Computed values

Q: What does r2SCAN+rVV10//rev-vdW-DF2 give for the reaction AlH(Cp)* → AlH* + (Cp)* on Al/Cu-terminated θ-CuAl2(101) (remark: the same calculation in rev-vdW-DF2 missed its lab check; DFT didn't follow the whole path)?
A: The activation barrier from the adsorbed reactant is 0.59 eV.

Task: estimate the RPBE//rev-vdW-DF2 result for the splitting of surface-bound CH₃CH₂OH into surface-bound CH₂CH₂OH and H on the iridium (111) surface already carrying 1.9 ethylcyclopentadienyl ligands per square nanometer (slab cell with a surface area of 1.61 nm²).
Answer: activation barrier from the adsorbed reactant 1.42 eV and reverse activation barrier from the separately adsorbed products 1.19 eV

Q: What does optB88-vdW//rev-vdW-DF2 give for the surface reaction AlHF₂_ads → AlF₂_ads + H_ads on RuAl(110), Al/Ru termination (remark: the same calculation in rev-vdW-DF2 missed its lab check; the top lies below the separated reactants or products)?
A: The activation barrier from the adsorbed reactant is 0.11 eV and the energy of the transition state relative to the gas-phase reactant is -2.53 eV.

Q: What does r2SCAN+rVV10//rev-vdW-DF2 give for Hf(NH₃)Br₂(ad) → Hf(HBr)(NH₂)Br(ad) on HfN(100) (Hf/N-terminated) (remark: the same calculation in rev-vdW-DF2 missed its lab check; only an estimate, as no saddle converged)?
A: The activation barrier from the adsorbed reactant is 1.72 eV.

Q: What does optB88-vdW//rev-vdW-DF2 give for the reaction BH2N(C(CH3)(NCH3))(CH3)* → Me-amd* + BH2* on Ru(0001) (Me-amd: N,N'-dimethylacetamidinate) (remark: the same calculation in rev-vdW-DF2 missed its lab check; a lower, chelated state may have been missed)?
A: The activation barrier from the adsorbed reactant is 0.86 eV.

Task: estimate the optB88-vdW//rev-vdW-DF2 result for Al(CH₃)₂Cl* → Al(CH₃)Cl* + CH₃* on the (110) face of IrAl, Al/Ir-terminated, with 7.8 CH₃ nm⁻² preadsorbed (slab cell with a surface area of 1.02 nm²) (remark: the same calculation in rev-vdW-DF2 missed its lab check on clean surfaces' barriers; the barrier may be too high, as the path starts above the reactants' lowest state; a structure isn't fully relaxed).
Answer: activation barrier from the adsorbed reactant 2.60 eV and energy of the transition state relative to the gas-phase reactant 1.91 eV

Q: What does r2SCAN+rVV10//rev-vdW-DF2 give for the reaction NH2* → NH* + H* on Al-terminated D023-ZrAl3(110) (remark: the same calculation in rev-vdW-DF2 missed its lab check)?
A: The activation barrier from the adsorbed reactant is 1.49 eV.

Q: What does RPBE//rev-vdW-DF2 give for MoO₂Cl₂(ads) → MoO₂Cl(ads) + Cl(ads) on Mo(321) at an Al precoverage of 5.4 nm⁻² (slab cell with a surface area of 1.11 nm²) (remark: it may split as it lands)?
A: The activation barrier from the adsorbed reactant is 0.47 eV.

Task: estimate the rev-vdW-DF2 result for the surface reaction SiI₂CH₂CHCH₂_ads → SiICH₂CHCH₂_ads + I_ads on CoSi₂(110), Co/Si termination (remark: this method missed its lab check).
Answer: activation barrier from the adsorbed reactant 0.08 eV

Q: What does RPBE//rev-vdW-DF2 give for Rh(CH₂CHCH₂)(CH₂CHCH)* → Rh(CH₂CHCH₂)* + CH₂CHCH* on Rh(100)?
A: The activation barrier from the adsorbed reactant is 0.09 eV.

Q: What does rev-vdW-DF2 give for the surface step Al(CH₃CH(CH₂)CH₃)(Cp)* → Al(Cp)* + CH₃CH(CH₂)CH₃* on the Al-terminated Ni₂Al₃(101̄1) surface (remark: this method missed its lab check)?
A: The activation barrier from the adsorbed reactant is 0.53 eV.

Task: estimate the rev-vdW-DF2 result for the reaction Co(CH3N(CH2)CH2CH2N(CH3)CH3)* → Co* + CH3N(CH2)CH2CH2N(CH3)CH3* on Al/Co-terminated CoAl(110) precovered with 4.4 AlCl per nm² (slab cell with a surface area of 0.91 nm²) (remark: this method missed its lab check on clean surfaces' barriers; a lower path may have been missed; DFT didn't follow the whole path).
Answer: activation barrier from the adsorbed reactant 1.36 eV and reverse activation barrier from the separately adsorbed products 1.10 eV

Task: estimate the rev-vdW-DF2 result for the elementary step CH₃N* → CH₂N* + H* on the Al/Cu-terminated η2-CuAl(001) surface, with cell axes ordered b < c < a (remark: this method missed its lab check).
Answer: activation barrier from the adsorbed reactant 0.37 eV

Q: What does RPBE//rev-vdW-DF2 give for the reaction Rh(CO)* → Rh* + CO* on Si-terminated MnP-type RhSi(011) (axes b < a < c) precovered with 15.2 Si per nm² (slab cell with a surface area of 1.58 nm²) (remark: the surface itself rearranges; the top lies below the separated reactants or products)?
A: The activation barrier from the adsorbed reactant is 1.03 eV and the reverse activation barrier from the separately adsorbed products is -0.38 eV.

Q: What does RPBE//rev-vdW-DF2 give for SiH₂Cl₂* → SiH₂Cl* + Cl* on Br-precovered, Si-terminated NbSi₂(101̄2) (6.5 Br/nm²) (slab cell with a surface area of 1.53 nm²) (remark: the surface itself rearranges; an adsorbed state may be short-lived; the layer rearranges into a higher form than its reference, and a lower one may exist; only an estimate, as no saddle converged; the reactant is unbound in this method, so this means little)?
A: The activation barrier from the adsorbed reactant is 1.99 eV.

Task: estimate the r2SCAN+rVV10//rev-vdW-DF2 result for Al(C₂H₅)* → Al* + C₂H₅* (NiAl(100), Al-terminated) (remark: the same calculation in rev-vdW-DF2 missed its lab check; the barrier may be too low, as DFT didn't follow the whole path).
Answer: activation barrier from the adsorbed reactant 0.71 eV

Task: estimate the optB88-vdW//rev-vdW-DF2 result for the dissociation of adsorbed CH₂CCHCCH to adsorbed CH₂CCHC and CH on Sc/Si-terminated ScSi(010) (c < a < b setting) (remark: the same calculation in rev-vdW-DF2 missed its lab check).
Answer: activation barrier from the adsorbed reactant 1.11 eV and energy of the transition state relative to the gas-phase reactant -2.51 eV

Task: estimate the r2SCAN+rVV10//rev-vdW-DF2 result for the dissociation SiH₂Cl₂* → SiHCl₂* + H* on the mixed Ru/Si-terminated RuSi(110) surface (CsCl structure) precovered with 2.1 tmm per nm² (0.97 nm² cell, tmm: trimethylenemethane) (remark: the same calculation in rev-vdW-DF2 missed its lab check on clean surfaces' barriers; the surface itself rearranges; the layer rearranges into a higher form than its reference, and a lower one may exist; an adsorbed state may be short-lived; it may split as it lands).
Answer: activation barrier from the adsorbed reactant 0.27 eV

Task: estimate the rev-vdW-DF2 result for the reaction Co(tmeda)Cl2* → CoCl2* + tmeda* on Co/Si-terminated CoSi(100) precovered with 20.5 Co per nm² (1.56 nm² cell, tmeda: tetramethylethylenediamine) (remark: this method missed its lab check on clean surfaces' barriers; an adsorbed state may be short-lived; it may split as it lands; only an estimate, as no saddle converged).
Answer: activation barrier from the adsorbed reactant 0.18 eV

Q: What does optB88-vdW//rev-vdW-DF2 give for the reaction Pt(CH3)3(Cp)* → Pt(CH3)3* + (Cp)* on Si-terminated PtSi(011) (axes b < a < c) precovered with 3.8 CH3 per nm² (slab cell with a surface area of 1.58 nm²) (remark: the same calculation in rev-vdW-DF2 missed its lab check on clean surfaces' barriers; the barrier may be too high, as the path starts above the reactants' lowest state; the saddle has no imaginary mode on a rigid slab; further bonds break past the saddle)?
A: The activation barrier from the adsorbed reactant is 1.12 eV and the energy of the transition state relative to the gas-phase reactant is -0.66 eV.

Task: estimate the optB88-vdW//rev-vdW-DF2 result for AlH2(C5H5)(ads) → AlH(C5H5)(ads) + H(ads) on RhAl(110) with mixed Al/Rh termination (remark: the same calculation in rev-vdW-DF2 missed its lab check; an adsorbate's ring lies on the surface, and has nearly left its metal).
Answer: activation barrier from the adsorbed reactant 0.07 eV

Task: estimate the r2SCAN+rVV10//rev-vdW-DF2 result for the decomposition of surface-bound CH₂CHCH to surface-bound CH₂CHC and hydrogen adatom on Pt(111) (remark: the same calculation in rev-vdW-DF2 missed its lab check).
Answer: activation barrier from the adsorbed reactant 0.36 eV

Q: What does optB88-vdW//rev-vdW-DF2 give for the reaction HfCpCl* → Hf(Cp)* + Cl* on Si-terminated HfSi(210) (axes b < c < a) (remark: the same calculation in rev-vdW-DF2 missed its lab check)?
A: The activation barrier from the adsorbed reactant is 1.23 eV.

Q: What does rev-vdW-DF2 give for H atom transfer from adsorbed CH₂NH₂ to the Si-terminated Mo₅Si₃(110) surface, leaving CH₂NH* (remark: this method missed its lab check)?
A: The activation barrier from the adsorbed reactant is 1.00 eV.

Task: estimate the rev-vdW-DF2 result for the reaction AlH3(N(CH3)3)* → AlH3* + N(CH3)3* on Al-terminated Al3Ti(110) precovered with 17.1 Al per nm² (slab cell with a surface area of 1.4 nm²) (remark: this method missed its lab check on clean surfaces' barriers).
Answer: activation barrier from the adsorbed reactant 0.79 eV, energy of the transition state relative to the gas-phase reactant -0.12 eV and energy of the transition state less that on the clean surface, both relative to the gas 0.77 eV

Task: estimate the rev-vdW-DF2 result for Ti₅Si₃(0001), Si/Ti-terminated: cyclo[CCCHCHCHCH]* → cyclo[CCCCHCHCH]* + H* (remark: this method missed its lab check; the program warned about an electronic state).
Answer: activation barrier from the adsorbed reactant 1.18 eV

Q: What does r2SCAN+rVV10//rev-vdW-DF2 give for the reaction SiH3CH3* → CH3* + SiH3* on Ni/Si-terminated NiSi(111) precovered with 1.9 Me-amd per nm² (1.54 nm² cell, Me-amd: N,N'-dimethylacetamidinate) (remark: the same calculation in rev-vdW-DF2 missed its lab check on clean surfaces' barriers; the barrier may be too high, as the path starts above the reactants' lowest state; the layer rearranges into a higher form than its reference, and a lower one may exist; the search may have missed a lower arrangement of the layer; only an estimate, as no saddle converged)?
A: The activation barrier from the adsorbed reactant is 1.72 eV and the energy of the transition state relative to the gas-phase reactant is 1.34 eV.

Q: What does r2SCAN+rVV10//rev-vdW-DF2 give for Cl loss from MoOCl* to give MoO* and Cl* on the Si-terminated (110) facet of Mo₃Si already carrying 14.8 Si adatoms per nm² (slab cell with a surface area of 1.35 nm²) (remark: the same calculation in rev-vdW-DF2 missed its lab check on clean surfaces' barriers; an adsorbed state may be short-lived; the layer has a lower arrangement that the search missed; the surface itself rearranges)?
A: The activation barrier from the adsorbed reactant is 0.46 eV.

Task: estimate the RPBE//rev-vdW-DF2 result for the reaction H2* → 2 H* on Si-terminated TaSi2(10-12) precovered with 9.2 Cl per nm² (1.53 nm² cell) (remark: the surface itself rearranges; the layer rearranges into a lower form than its reference; the layer has a lower arrangement that the search missed; counts from the reactant's rearranged layer; the top may be too high, as its layer is in a higher form than the reactant's; may include a further rebuilding of the surface; the layer is metastable; getting through the layer probably has a higher barrier).
Answer: activation barrier from the adsorbed reactant 0.68 eV

Q: What does rev-vdW-DF2 give for SiBr₂CH₃* dissociation to CH₃* and SiBr₂* on the Si termination of ZrSi₂(021) (c < a < b setting) (remark: this method missed its lab check)?
A: The activation barrier from the adsorbed reactant is 1.45 eV.

Q: What does RPBE//rev-vdW-DF2 give for the reaction Ti(N(CH3)2)2Cl2* → Ti(N(CH3)2)2Cl* + Cl* on Si-terminated C54-TiSi2(111) precovered with 8.8 Si per nm² (1.36 nm² cell) (remark: DFT didn't follow the whole path; the reactant is unbound in this method, so this means little)?
A: The activation barrier from the adsorbed reactant is 0.27 eV.

Q: What does optB88-vdW//rev-vdW-DF2 give for the reaction IrF* → Ir* + F* on Si-terminated IrSi(011) (axes b < a < c) precovered with 5.1 F per nm² (slab cell with a surface area of 1.57 nm²) (remark: the same calculation in rev-vdW-DF2 missed its lab check on clean surfaces' barriers; the surface itself rearranges)?
A: The activation barrier from the adsorbed reactant is 0.47 eV.